DFT results

Task: estimate the r2SCAN result for Sr4Hf3TiO11 (space group Pm, no. 6).
Answer: E_f -3.42 eV/atom

Q: What does SevenNet-0 (machine-learned potential) give for BaCaPBr (space group R-3m, no. 166)?
A: The E_f is -1.58 eV/atom.

Q: What does r2SCAN give for MnFe8Pt3 (space group P2/m) (remark: not the ground state; doubtful: it relaxed to a cell whose proportions differ from the given one's by over 8%)?
A: The E_f is -0.19 eV/atom.

Q: What does r2SCAN give for Ru6PtPd (space group Fm-3m)?
A: The E_f is 0.15 eV/atom.

Q: What does r²SCAN+D3(BJ) give for BiSF (space group P3m1, no. 156)?
A: The E_f is -1.39 eV/atom.

Task: estimate the BEEF-vdW result for RuIrCo (space group P3m1).
Answer: E_f 0.03 eV/atom

Task: estimate the rVV10 result for Cu2TiTe3 (space group P2_1/m, no. 11).
Answer: E_f -0.34 eV/atom

Task: estimate the SevenNet-0 (machine-learned potential) result for SrCa3Ir2Ag2N2 (space group Fmmm, no. 69).
Answer: E_f -0.48 eV/atom

Task: estimate the PBEsol result for Ni2CuSn4 (space group R-3m, no. 166).
Answer: E_f -0.21 eV/atom

Q: What does r²SCAN+D3(BJ) give for C10H6N4O4 (space group Fmmm, no. 69)?
A: The E_f is -0.35 eV/atom.

Task: estimate the r2SCAN result for Hf2WSi2Ge (space group Cmmm, no. 65).
Answer: E_f -0.23 eV/atom

Q: What does mBEEF give for Pt2Rh3Al5 (space group P4/mmm, no. 123) (remark: doubtful: it includes the strain energy of another functional's geometry)?
A: The E_f is -1.22 eV/atom.

Q: What does r2SCAN give for Cu5Zn4Al (space group P4/mmm, no. 123)?
A: The E_f is -0.14 eV/atom.

Q: What does PBEsol give for Cd3LaZr2 (space group P4/mmm, no. 123)?
A: The E_f is -0.18 eV/atom.

Task: estimate the r²SCAN+rVV10 result for Rh4NiMn5 (space group P3m1, no. 156) (remark: doubtful: it includes the strain energy of another functional's geometry).
Answer: E_f -0.04 eV/atom

Task: estimate the r²SCAN+rVV10 result for HfSnSe2Te2 (space group C2/m) (remark: doubtful: it includes the strain energy of another functional's geometry).
Answer: E_f -0.73 eV/atom

Task: estimate the PBEsol result for LaPtPdIn2 (space group P4/nmm, no. 129).
Answer: E_f -0.71 eV/atom

Q: What does SevenNet-l3i5 (machine-learned potential) give for Rb2TiH5 (space group P4/mmm, no. 123)?
A: The E_f is -0.22 eV/atom.

Q: What does HSE06 give for Y3Sc3Al2N8 (space group R3m, no. 160)?
A: The E_f is -1.65 eV/atom.

Task: estimate the r2SCAN result for Al4SnSe8 (space group R3m, no. 160).
Answer: E_f -0.83 eV/atom

Task: estimate the r2SCAN result for natrochalcite-type RbH3Cu2S2O10 (remark: not the ground state).
Answer: E_f -1.37 eV/atom

Task: estimate the vdW-DF3-opt1 result for Pb3CdTe4 (space group Amm2) (remark: doubtful: it includes the strain energy of another functional's geometry).
Answer: E_f -0.29 eV/atom

Task: estimate the r²SCAN+D3(BJ) result for NaLiTa2O6 (space group R3, no. 146) (R3 ordering, 50% unlike pairs).
Answer: E_f -2.77 eV/atom

Q: What does LDA give for CsGaCl3 (space group Pm-3m, no. 221) (initial structure: P1)?
A: The E_f is -1.59 eV/atom.

Task: estimate the vdW-DF-cx result for Ru3Ir2Co5 (space group P3m1, no. 156) (remark: doubtful: it includes the strain energy of another functional's geometry).
Answer: E_f 0.08 eV/atom

Q: What does r²SCAN+SOC give for HfZn3Ga3 (space group R-3m)?
A: The E_f is -0.19 eV/atom.

Task: estimate the PBEsol result for In5N3As2 (space group R3m).
Answer: E_f 0.11 eV/atom

Task: estimate the vdW-DF result for Bi4SiS4 (space group Cc, no. 9) (remark: doubtful: it includes the strain energy of another functional's geometry).
Answer: E_f -0.33 eV/atom

Task: estimate the vdW-DF2 result for Fr3RbCu4 (space group Pmmm).
Answer: E_f 0.04 eV/atom

Q: What does r2SCAN give for TaCr2Co5 (space group Cmmm, no. 65)?
A: The E_f is 0.29 eV/atom.

Task: estimate the PET-OMAD-S (machine-learned potential) result for GaAl5SbAs5 (space group Pmm2, no. 25).
Answer: E_f -0.36 eV/atom

Task: estimate the PBEsol result for CaNb2In4 (space group I4/mmm).
Answer: E_f -0.17 eV/atom